According to r2SCAN, La2NiCu2 (C2/m) has a plasma frequency of 2.92 eV, a v_F,rms of 3.63 ×10⁵ m/s, a ρλ of 22.1 ×10⁻¹⁶ Ω m², a min. plasma freq. of 2.47 eV, a largest intraband plasma frequency of 3.32 eV and a ρ_0λ along the best axis of 17.5 ×10⁻¹⁶ Ω m².
At the r2SCAN level, intermetallic HfIrPdGa (I-4m2) shows a plasma frequency of 1.71 eV, a v_F,rms of 3.39 ×10⁵ m/s, a ρλ of 65.3 ×10⁻¹⁶ Ω m², a min. plasma freq. of 1.61 eV, a largest intraband plasma frequency of 1.88 eV and a ρ_0λ along the best axis of 47.3 ×10⁻¹⁶ Ω m².
At the r2SCAN level, intermetallic PdAg2Bi (F-43m) shows a plasma frequency of 5.20 eV, a v_F,rms of 8.68 ×10⁵ m/s and a ρλ of 16.5 ×10⁻¹⁶ Ω m².
According to r2SCAN, strontium silver germanide (Sr2Ag2Ge) (C2/c) has a plasma frequency of 1.42 eV, a v_F,rms of 3.79 ×10⁵ m/s, a ρλ of 99.6 ×10⁻¹⁶ Ω m², a min. plasma freq. of 1.11 eV, a largest intraband plasma frequency of 1.82 eV and a ρ_0λ along the best axis of 67.4 ×10⁻¹⁶ Ω m².
At the r2SCAN level, intermetallic Nb2Ga3Al4 (C2/m) shows a plasma frequency of 2.69 eV, a v_F,rms of 3.52 ×10⁵ m/s, a ρλ of 26.1 ×10⁻¹⁶ Ω m², a min. plasma freq. of 2.56 eV, a largest intraband plasma frequency of 2.89 eV and a ρ_0λ along the best axis of 21.7 ×10⁻¹⁶ Ω m².
According to r2SCAN, Ba3SrMg2 (P4mm) has a plasma frequency of 2.48 eV, a v_F,rms of 3.95 ×10⁵ m/s, a ρλ of 32.6 ×10⁻¹⁶ Ω m², a min. plasma freq. of 1.01 eV, a largest intraband plasma frequency of 2.95 eV and a ρ_0λ along the best axis of 23.3 ×10⁻¹⁶ Ω m².
According to r2SCAN, intermetallic Mg2CuZn3 (P63/mmc) has a plasma frequency of 6.23 eV, a v_F,rms of 8.76 ×10⁵ m/s, a ρλ of 12.1 ×10⁻¹⁶ Ω m², a min. plasma freq. of 5.74 eV, a largest intraband plasma frequency of 7.09 eV and a ρ_0λ along the best axis of 9.71 ×10⁻¹⁶ Ω m².
At the r2SCAN level, intermetallic Hf5Ru4Al (P4/mmm) shows a plasma frequency of 2.67 eV, a v_F,rms of 3.08 ×10⁵ m/s, a ρλ of 23.3 ×10⁻¹⁶ Ω m², a min. plasma freq. of 2.38 eV, a largest intraband plasma frequency of 2.81 eV and a ρ_0λ along the best axis of 22.6 ×10⁻¹⁶ Ω m².